DFT results

With DFT-r2SCAN, we obtain for tetragonal MgCdSi2P4 [I-4] a shear modulus μ of 40 GPa and a Young's modulus of elasticity of 104 GPa.